Simulation summary

When a short-circuited IrAl(001)/Ga0.67Sc0.33N(0001)/IrAl(001) capacitor with a wurtzite film and Ir-terminated electrodes (8 cation layers, cation-ordered alloy with the minority species in zigzag chains, CsCl-structured IrAl strained into lattice match with the film, sharp-interface monodomain model) is calculated with r2SCAN+rVV10 (remark: this method missed its lab check; includes any change in the interface's bonding), the change in electron Schottky barrier height on polarization reversal (P away from minus toward the electrode) is 0.19 eV and the λ_eff is 0.008 Å.
We ran rev-vdW-DF2 with HSE06 band edges on nitrogen incorporated on the antimony sublattice in ordered AlSb0.5As0.5 [P-4m2, no. 115] (atomically ordered alloy, each species in equilibrium with its pure elemental phase) (remark: not checked against measurements) and found that its midgap formation energy is -0.88 eV and its defect charge state q (E_F at midgap) is 0.00 e.
When a Si dangling bond (backed by two Si and one O) with Sb in place of the Si near the interface of SiO2 on Si0.75Ge0.25(001) strained to Si (0.8 Å deep in Si0.75Ge0.25, measured from interface 2) is calculated with r²SCAN (remark: one site in one model; not checked against measurements), the passivation reaction energy (negative if exothermic) exchanging atoms with rhombohedral Sb and Si (Fermi level at mid-gap of Si0.75Ge0.25) is 0.32 eV.
When F trapped at a vacancy of Ta in Ta5N6 [P63/mcm] (the lowest of the inequivalent Ta sites, F next to 2 Ta and 4 N) is calculated with r²SCAN (remark: the real crystal is probably full of vacancies, unlike this ideal one; rough, from a coarse k-mesh), the relaxation volume is 4.8 Å³.
When the vacancy–fluorine complex (V(O)–F(O)) in α-Al2O3 (μ_tot(q = +1) = 0 μB, μ_tot(q = 0) = 1 μB, q = +1 in a metastable atomic configuration) is calculated with DD-r2SCAN (remark: such barriers missed their lab check, and real ones can be far lower), the non-radiative electron-capture barrier by Marcus theory, starting from charge state +1 is 0.04 eV.
We ran HSE06 on r2SCAN geometries on an O atom (bonded to 1 In, 1 Ga and 2 Zn at 1.86 to 2.25 Å) in amorphous 2:1:2 indium-gallium-zinc oxide (melt-quench model no. 7, without defects) (remark: such values missed their lab check; a learned potential made the glass) and found that its ¹⁷O NMR quadrupolar coupling parameter C_Q is 1.74 MHz.
When the reaction Zn-O + HBr → Zn-Br + H-O of one molecule with one Zn-O bond in amorphous-phase InGaZnO4 (at a typical 1.97 Å Zn–O bond (attacked Zn with CN = 4 to O, leaving O bound to 1 Zn + 1 Ga + 2 In, angles 104°, 106° and 112° to the bond)) is calculated with rev-vdW-DF2 on r2SCAN+rVV10 geometries (remark: the same calculation in r2SCAN+rVV10 missed its lab check on reaction energies; a learned potential made the glass; other bonds change too; the search is unsure in glasses with a metal; the molecule falls apart with no barrier; includes a lasting rearrangement of the glass), the reaction energy ΔE referenced to the isolated molecule and the bare glass, negative if favorable is 1.25 eV.
When an F atom (bonded to W; one of 6 alike) of intact adsorbed WF6 on NH2/H-terminated AlN(10-10) (one NH2 on each top-layer Al, one H on each top-layer N) (coverage 1.08 × 10¹⁴ cm⁻²) is calculated with HSE06 ΔSCF on r2SCAN+rVV10 geometries (remark: not checked against measurements; at best metastable, as a reacted form is lower; a bond of the surface opens), the F 1s BE shift (reference: F attached to W in WF6 vapor) is -5.09 eV.
When wurtzite Al0.75Sc0.25N with O on 6.25% of the anion sites and compensating vacancies on 2.08% of the cation sites ((0001) film at +1% biaxial strain, one quasi-random Al35Sc12N45O3 cell, lowest unconstrained path found for polarization reversal in 48 formula units) is calculated with r2SCAN+rVV10 (remark: not checked against measurements), the activation barrier for ferroelectric switching is 63.4 meV per formula unit.
We ran r2SCAN on HSE06 geometries on vanadium incorporated on the silicon sublattice in 4H-SiC [P63mc, no. 186] (4H polytype, charge 0, spin 1/2, on the quasi-cubic site of Si, about Cs symmetry, nucleus: C with 3 Si at 1.86 to 1.89 Å and 1 V at 1.95 Å, 1.95 Å from the atom with the most spin, mean of 3 alike) and found that its net unpaired spin inside the atomic Voronoi polyhedron is -0.012 electrons.
We ran PBEsol on HSE06 geometries on the strontium–niobium complex (Sr(Hf)–Nb(Hf)) in m-HfO2 (charge -2, spin 1/2, about C1 symmetry, nucleus: Hf with 7 O at 2.04 to 2.25 Å, 3.55 Å from the atom with the most spin) (remark: hardly checked against measurements for such a metal; the isotropic part lacks core polarization) and found that its A_iso(¹⁷⁷Hf) is 6.24 MHz and its ¹⁷⁷Hf anisotropic hyperfine parameter b (A∥ = a + 2b) is 0.26 MHz.
We ran harmonic transition-state theory on optB88-vdW//rev-vdW-DF2 on the surface reaction Ir(CH2CHCH2)3_ads → Ir(CH2CHCH2)2(CH2CHCH)_ads + H_ads on Ir(111) with 7.4 × 10¹⁴ cm⁻² of preadsorbed O (cell cross-section 1.61 nm^2) (remark: the same calculation in rev-vdW-DF2 missed its lab check on clean surfaces' barriers; the barrier may be too low, as DFT didn't follow the whole path; may be too fast, as any rise to the separated fragments isn't counted) and found that its log10(k_f/s⁻¹) at 200 °C is 4.0, its log10(k_f/s⁻¹) at 300 °C is 5.6 and its log10(k_f/s⁻¹) at 400 °C is 6.8.
When 6-layer MoS2 with AbA BcB CaC AbA CaC AbA stacking (stacking listed bottom to top, anions in uppercase) is calculated with LDA (remark: not checked against measurements; the LDA lacks long-range dispersion), the interlayer binding energy per interface is 12.56 meV Å⁻².
We ran LDA on wurtzite ZnO:La with 4.17% cation-site substitution and 2.08% of cation sites vacant for charge compensation (stress-free, single Zn45La2O48 special quasirandom structure, collective polarization reversal through the hexagonal-BN-like intermediate) (remark: the same calculation in r2SCAN+rVV10 missed its lab check; real films switch at far lower fields) and found that its intrinsic E_c from the steepest slope of the path (forward) is 19.2 MV/cm and its intrinsic E_c from the steepest slope of the path (backward) is 20.7 MV/cm.
We ran rev-vdW-DF2//r2SCAN+rVV10 on the reaction Ti* + 4 F* + 2 SiI4(g) → Ti vacancy + TiF2I2(g) + 2 SiFI3(g) at a top Ti atom (originally bonded to 4 O and 2 F) on fluorinated anatase TiO2(101) surface bearing 10.3 F per nm² (1.16 nm^2 surface supercell) (remark: r2SCAN+rVV10 missed its lab check on which materials etch) and found that its overall reaction energy per removed atom is 2.53 eV.
When the etch step (*O)SiF3 + HF(g) + NH3(g) → *OH + NH3(g) + SiF4(g) (HF breaking the last Si-O back bond, with NH3 as the proton's relay; once the site has reacted with 2 HF) on α-cristobalite SiO2(101) with a single-silanol density of 4.9 × 10^14 cm⁻² (1.63 nm^2 surface supercell) is calculated with r2SCAN+rVV10 (remark: not checked against measurements; a proton is already shared or passed in the adsorbed state), the total co-adsorption energy of the two molecules in the initial state, negative for binding is -1.95 eV.